DFT results

hexagonal intermetallic ThFe4Co (P-6m2, #187), (11-22) facet
functional: r2SCAN meta-GGA
E_vac − EF: 3.7 eV

tetragonal intermetallic NiIr8 (I4/mmm, #139), (100) facet, without spin polarization
functional: r2SCAN meta-GGA
E_vac − EF: 5.1 eV

Cs2Au3Bi5 (Ibam), (211) surface
functional: r²SCAN+rVV10
E_vac − EF: 3.5 eV

La3Rh7As4 (C2/m), (112) surface
functional: r2SCAN meta-GGA
E_vac − EF: 3.7 eV

monoclinic Hf3Zr2Al2Si2 (hafnium zirconium aluminum silicide) (P21/c, #14), (100) facet
functional: r2SCAN meta-GGA
E_vac − EF: 4.8 eV

Ba6Pd2Ag (P-31m), (2-1-12) surface
functional: r2SCAN meta-GGA
E_vac − EF: 2.3 eV

hexagonal intermetallic MgTi5Ga3 (P63/mcm, #193), (0001) facet
functional: r2SCAN meta-GGA
E_vac − EF: 3.4 eV

tetragonal SrIr4Ge6 (strontium iridium germanide) (I-42m, #121), (100) facet
functional: r2SCAN meta-GGA
E_vac − EF: 3.8 eV

rhombohedral Cu6Ge (copper germanide) (R-3, #148), (21-31) facet
functional: r2SCAN meta-GGA
E_vac − EF: 4.9 eV

orthorhombic Th5Ge4Se (Immm, #71), (001) facet
functional: r²SCAN+rVV10
E_vac − EF: 2.7 eV

orthorhombic Ta3NbC4 (tantalum niobium carbide) (Cmmm, #65), (201) facet
functional: r2SCAN meta-GGA
E_vac − EF: 3.6 eV

hexagonal scandium monotelluride (P63/mmc, #194), (10-10) facet
functional: r²SCAN+rVV10
E_vac − EF: 3.5 eV

orthorhombic trinickel boride (Pnma, #62), (010) facet, without spin polarization
functional: r2SCAN meta-GGA
E_vac − EF: 4.3 eV

CaTiPd6 (P4/mmm), (112) surface
functional: r2SCAN meta-GGA
E_vac − EF: 4.2 eV

orthorhombic intermetallic VCu2 (Cmme, #67), (001) facet
functional: r2SCAN meta-GGA
E_vac − EF: 4.3 eV

hexagonal intermetallic ReOs3 (P63/mmc, #194), (20-21) facet
functional: r2SCAN meta-GGA
E_vac − EF: 5.2 eV

B2 YRh (Pm-3m), (110) surface
functional: r2SCAN meta-GGA
E_vac − EF: 3.6 eV

Co24Pt5 (I-43m), (110) surface
functional: r2SCAN meta-GGA
E_vac − EF: 4.7 eV

CeRuRh (Imma), (123) surface
functional: r2SCAN meta-GGA
E_vac − EF: 3.2 eV

orthorhombic intermetallic LaPd2Ga (Pnma, #62), (001) facet
functional: DFT (PBEsol)
E_vac − EF: 3.3 eV

hexagonal Sc6NiSb2 (scandium nickel antimonide) (P-62m, #189), (10-10) facet
functional: r2SCAN meta-GGA
E_vac − EF: 3.6 eV

Y3AlC (Pm-3m), (110) surface
functional: r²SCAN+rVV10
E_vac − EF: 2.4 eV

orthorhombic Ti3SnC (titanium tin carbide) (Cmcm, #63), (011) facet
functional: r2SCAN meta-GGA
E_vac − EF: 3.8 eV

Zr2O (Pbcn), (023) surface
functional: r2SCAN meta-GGA
E_vac − EF: 3.1 eV